Computed values

| formula | symmetry | system | functional | remark | result |
|---|---|---|---|---|---|
| LaRu2Zn2C | P4/mmm | - | HSE06 | - | C33 228.8 GPa; C44 75.90 GPa; Poisson's ratio νH in the Hill approximation 0.247; longitudinal sound velocity vl (polycrystalline) 5.760 km/s; transverse sound velocity vt of the polycrystalline aggregate 3.340 km/s; elastic Debye temperature θD 440.2 K |
| MgHgS₂ | Pmc2₁, orthorhombic | - | SevenNet-l3i5 (machine-learned potential) | without LO-TO splitting | maximum zone-center phonon frequency (no LO-TO splitting) 318 cm⁻¹ |
| CdZn2SeTe2 | P3m1 | -0.75% uniaxial strain along [11-20] | TPSSh | - | calculated minimum direct band gap 0.866 eV |
| C₆H₆N₄O₂ | P1̄, triclinic | +2% biaxial strain in the (100) plane | r²SCAN+D3(BJ) | doubtful | mh* (harmonic average over directions) 5.142 m_0 |
| SrNb₂Se₆ | P3̄1m, trigonal | - | BLYP | - | formation energy from the elements -0.99 eV per atom |
| BaV₃O₈ | C2/m, monoclinic | - | BEEF-vdW | - | atomic volume 15.8 Å³/atom |
| Cr₃Ge | P6₃/mmc, hexagonal | - | LDA | - | atomic volume 11.5 Å³/atom |
| NaCl-type InAs | - | at 1 GPa | LDA | - | mean density of states in a window of roughly ±0.2 eV centred on EF 0.532 states/eV per atom; mean magnitude of the group velocity on the Fermi surface 8.961 10⁵ m/s |
| MgCdBe2Te4 | P3m1 | - | WC | - | atomic volume 27.5 Å³/atom |
| KTmS₂ | R3̄m, rhombohedral | - | HSE06 | doubtful | calculated band gap Eg 2.98 eV |
| GeClF₃ | Cmc2₁, orthorhombic | at 4 GPa | HSE06+BSE | - | lowest direct exciton binding energy 2.182 eV; optical gap (lowest bright exciton) 5.295 eV; n at 589 nm including e–h interaction 1.631 |
| V2CO | P63/mmc | - | MACE-MPA-0 (machine-learned potential) | - | atomic volume 10.9 Å³/atom |
| In4SnSe8 | R3m | -1.5% uniaxial strain along [1-100] | LDA | - | mean density of states in a window of roughly ±0.4 eV centred on EF 0.395 states/eV per atom |
| Fe4Co2PdNi | P4mm | +2% uniaxial strain along [110], other dimensions held | MACE-MPA-0 (machine-learned potential) | doubtful: it relaxed to a cell whose proportions differ from the given one's by over 8% | energy relative to the unstrained structure 4.187 meV atom⁻¹; uniaxial stress (+ tensile, − compressive) 5.368 GPa |
| CaZn₂S₃ | C2/m, monoclinic | - | LDA | doubtful: it includes the strain energy of another functional's geometry | formation energy from the elements -1.16 eV per atom |
| Rb₂HgF₆ | Fm3̄m, cubic | - | PET-MAD-S 1.6 (machine-learned potential) | - | formation energy from the elements -1.98 eV per atom |
| AgCu₂In₄ | R3̄m, rhombohedral | - | PET-OMat-S (machine-learned potential) | - | bulk modulus B 55 GPa |
| CrRh₄ | I4/m, tetragonal | - | MACE-MPA-0 (machine-learned potential) | - | bulk modulus B 259 GPa |
| MnRu₄Ge₃ | I4/mmm, tetragonal | - | HSE06 | - | atomic volume 13.4 Å³/atom |
| Al₂PSb | I4̄2d, tetragonal | - | GLLB-SC | doubtful | electron effective mass 0.33 m_0 |
| LaSiO | R-3m | - | mBJ | - | calculated minimum direct band gap 1.016 eV |
| La₂As₄O₈BrCl | I4/mmm, tetragonal | - | r²SCAN | - | D_calc 5.559 g/cm^3; mean nearest-neighbor separation 2.256 Å; a 5.251 Å; c 17.78 Å; average of the 4 shortest interatomic distances from the As site 2.053 Å |
| Cd₅Zn₂Se₇ | R3m, rhombohedral | - | PBEsol | - | mh* (harmonic average over directions) 0.169 m_0 |
| As₄GeS₈ | F4̄3m, cubic | at 4.5 GPa | PBEsol+D3 | - | electron effective mass 0.26 m_0 |